Calculated properties

At the r2SCAN+rVV10 level, the reaction N-H* + Ga(NMe2)3 → N-Ga(NMe2)2* + HNMe2 (first ligand exchange) on β-Si3N4(0001) with NH2 at 6.0 × 10¹⁴ cm⁻² and NH at 6.0 × 10¹⁴ cm⁻² (simulation cell of area 1.50 nm²) (remark: not checked against measurements) shows a binding energy of the reactant to the surface (negative if bound) of -1.23 eV, an overall reaction energy ΔE (isolated reactants → isolated products) of -0.41 eV, an E(separated products) − E(separated reactants) at the best site found of -0.84 eV, a reaction energy ΔE_r before product desorption, referenced to the separated reactants of -1.66 eV and a ΔE_des (gaseous product) of 1.25 eV. According to r2SCAN+rVV10, the reaction O-AlMe(OiPr)* + OH → O-Al(OH)(OiPr)* + Me (ligand's substitution by a radical; following O-H* + AlMe2(OiPr) → O-AlMe(OiPr)* + CH4; the grafted Al is bonded to one O and one OH of the surface) on α-cristobalite SiO2(101) with single silanols (one OH per surface Si) at 4.9 per nm² (surface supercell of 1.63 nm²) (remark: not checked against measurements; an electron probably moves on adsorption; the surface has already gained unpaired spins) has an E_ads of the unreacted molecule (negative = bound) of -1.85 eV. At the RPBE//r2SCAN+rVV10 level, the ligand transfer Cl* + HCOOH → HCOO* + HCl, which hands HCOO to the added Co atom (originally bonded to 4 Cl) on CoCl2(10-14) carrying one additional CoCl2 formula unit (cell area 1.49 nm²) (remark: not checked against measurements) shows an adsorption energy E_ads prior to reaction, with negative values for exothermic adsorption of -0.63 eV, an overall reaction energy, separated reactants to separated products of 0.40 eV, a ΔE from separated reactants to adsorbed products, prior to desorption of 0.52 eV, an E_des(product) of -0.12 eV and a ΔE (separated reactants → separated products, most stable surface structure found) of 0.11 eV. According to r2SCAN+rVV10, the etch step CH2F2(g) → CH2F (on 1 Cu) + F (on 1 Cu), with the surface's Cu-Cu and Cu-Cu formed (CH2F2 breaking its C-F bond) on uncovered Cu2O (111) crystal face (in-plane cell area of 1.24 nm²) (remark: not checked against measurements; the surface is metastable, as it has a lower form) has an adsorption energy ΔE_ads of the unreacted species (more negative = more strongly bound) of -0.41 eV and a reaction energy ΔE_r (product relative to isolated reactants) of -0.16 eV. According to r2SCAN+rVV10, the etch step (*Ge)(*GeH)Ge(OH)2 + H2O(g) → (*Ge)Ge(OH)3 + *GeH2 (H2O breaking the Ge-Ge chain bond; once the site has reacted with 1 H2O) on Ge(110), with one H on each top Ge atom (1.36 nm² cell) (remark: not checked against measurements) has an adsorption energy ΔE_ads of the unreacted species (more negative = more strongly bound) of -0.49 eV and a reaction energy ΔE_r (product relative to isolated reactants) of 0.44 eV. According to HSE06-D3(BJ)//r2SCAN+rVV10, the reaction O-AlMe(OiPr)* + H2O → O-Al(OH)(OiPr)* + CH4 (co-reactant's ligand exchange; following O-H* + AlMe2(OiPr) → O-AlMe(OiPr)* + CH4; the grafted Al is bonded to one O and one OH of the surface) on hydroxylated monoclinic HfO2(-111) surface with terminal and bridging OH densities of 2.3 and 2.3 nm⁻², respectively (surface supercell of 1.31 nm²) (remark: not checked against measurements) has an E_ads of the unreacted molecule (negative = bound) of -1.32 eV, a reaction energy ΔE, separated reactants → separated products of -1.33 eV, an energy of the adsorbed products relative to the separated reactants, before desorption of -1.65 eV and an energy required to desorb the gaseous product of 0.33 eV. According to r2SCAN+rVV10, the ligand transfer Cl* + Hhfac → hfac* + HCl, which hands hfac to a top Ga atom (originally bonded to 3 N and 2 Cl) on Cl-covered GaN(0001) having three Cl atoms for each four uppermost Ga (cell area 1.05 nm²) (remark: not checked against measurements; the polar slab has an unscreened field) has an adsorption energy E_ads prior to reaction, with negative values for exothermic adsorption of -0.50 eV and a ΔE (separated reactants → separated products, most stable surface structure found) of 0.23 eV. At the rev-vdW-DF2//r2SCAN+rVV10 level, the ligand transfer F* + B(CH3)3 → CH3* + BF(CH3)2, which hands CH3 to a top Zr atom (originally bonded to 6 F) on β-ZrF4 (100) surface (cell area 1.54 nm²) (remark: not checked against measurements) shows an adsorption energy E_ads prior to reaction, with negative values for exothermic adsorption of -0.22 eV, an overall reaction energy, separated reactants to separated products of 0.82 eV, a ΔE from separated reactants to adsorbed products, prior to desorption of 0.17 eV and an E_des(product) of 0.65 eV. At the HSE06-D3(BJ)//r2SCAN+rVV10 level, the etch step Cl2(g) → Cl (held as an anion, near the surface but with no covalent bond to it) + Cl (on the site's own Si and its neighbour Si), with the surface's Si-Si parted (the first reaction of Cl2 near the Si-Ge back bond of (*Ge)(*Si)(*SiCl)SiCl; Ge in place of one of the site's Si neighbours) on Cl-terminated Si(100)-(2×1) (one Cl per dimer atom) (in-plane cell area of 1.18 nm²) (remark: not checked against measurements) shows an adsorption energy ΔE_ads of the unreacted species (more negative = more strongly bound) of -0.18 eV and a reaction energy ΔE_r (product relative to isolated reactants) of -0.01 eV. At the HSE06-D3(BJ)//r2SCAN+rVV10 level, the reaction GeH4(g) → GeH3* + H* (dissociative adsorption; GeH3 goes to the In atom and H to the P atom) at the two atoms of one dimer (bare In and bare P) on clean InP (001) 2×4 mixed-dimer structure (simulation cell of area 2.77 nm²) (remark: not checked against measurements) shows a binding energy of the reactant to the surface (negative if bound) of -0.42 eV and a ΔE_rxn (separated reactants → product) of -0.97 eV. According to RPBE//r2SCAN+rVV10, the etch step CF4(g) → CF3 (on 2 Zr) + F (on 1 Zr) (CF4 breaking its C-F bond) on ZrN(100) at zero adsorbate coverage (cell area 1.36 nm²) (remark: not checked against measurements; its electronic state is in doubt) has an adsorption energy E_ads prior to reaction, with negative values for exothermic adsorption of 0.22 eV and a ΔE from the separated reactants to the product of -2.87 eV. According to rev-vdW-DF2//r2SCAN+rVV10, the ligand transfer F* + SOCl2 → Cl* + SOFCl, which hands Cl to a top Al atom (originally bonded to 5 F) on fivefold-coordinated site on the α-AlF3 (01-12) surface (cell area 1.92 nm²) (remark: not checked against measurements) has an adsorption energy E_ads prior to reaction, with negative values for exothermic adsorption of -1.25 eV and a ΔE from separated reactants to adsorbed products, prior to desorption of 0.08 eV. At the HSE06-D3(BJ)//r2SCAN+rVV10 level, the etch step (*C)3Si• + NF3(g) → (*C)3SiF + NF2(g) (the dangling bond taking F from NF3) on H/4H-SiC(0001) at a coverage of one H on every surface Si site (in-plane cell area of 0.98 nm²) (remark: not checked against measurements; on the hexagonally stacked one of this polytype's two terraces) shows an adsorption energy ΔE_ads of the unreacted species (more negative = more strongly bound) of -0.13 eV, an overall reaction energy (isolated reactants to isolated products) of -4.07 eV, a reaction energy before product desorption (relative to isolated reactants) of -4.18 eV and an E_des of the gaseous product of 0.11 eV. According to RPBE//r2SCAN+rVV10, the reaction Ga(CH3)3(g) → Ga(CH3)2* + CH3* (dissociative adsorption; Ga(CH3)2 goes to the N atom and CH3 to the Ga atom) at two bonded surface atoms (bare Ga and bare N) on unpassivated clean GaAs(110) surface (surface supercell of 1.35 nm²) (remark: not checked against measurements; the adsorbed state is at another site) has an E_ads of the unreacted molecule (negative = bound) of 0.18 eV. At the r2SCAN+rVV10 level, the reaction N-Ta(NtBu)(NEt2)2* + NH2 → N-Ta(NtBu)(NEt2)(NEtCHMe)* + NH3 (hydrogen abstraction by a radical; following N-H* + Ta(NtBu)(NEt2)3 → N-Ta(NtBu)(NEt2)2* + HNEt2; the grafted Ta is bonded to one N of the surface) on θ-TaN(0001) capped by a complete NH layer in place of the next N plane (surface supercell of 0.89 nm²) (remark: not checked against measurements; a structure isn't fully relaxed; its electronic state is in doubt) shows an E_ads of the unreacted molecule (negative = bound) of -0.25 eV, a reaction energy ΔE, separated reactants → separated products of -0.98 eV, an energy of the separated products relative to the separated reactants, at the best site found of -2.26 eV and an energy of the adsorbed products relative to the separated reactants, before desorption of -1.18 eV. At the r2SCAN+rVV10 level, the ligand transfer F* + SiCl(CH3)3 → Cl* + SiF(CH3)3, which hands Cl to a top Al atom (originally bonded to 4 F and 2 O) on glassy AlOF (cell area 1.39 nm²) (remark: not checked against measurements; one site of one small amorphous model; the starting site has a lower form) shows an adsorption energy E_ads prior to reaction, with negative values for exothermic adsorption of -0.68 eV, an overall reaction energy, separated reactants to separated products of -0.06 eV, a ΔE from separated reactants to adsorbed products, prior to desorption of -1.35 eV and an E_des(product) of 1.29 eV.